First-principles data

r2SCAN+SOC run on VTa2NbC4 (space group R3m), neutral V vacancy, 32-atom cell finished: density of states within about 0.4 eV of the Fermi level = 0.332 states/eV per atom
DFT-r2SCAN run on NbSi6Ti5 (space group Immm), neutral V_Ti defect (site 2 of 3), 24-atom cell (remark: doubtful: the average over energy may be far from the value at the Fermi level itself, and can even change the other way) finished: density of states within about 0.4 eV of the Fermi level = 0.563 states/eV per atom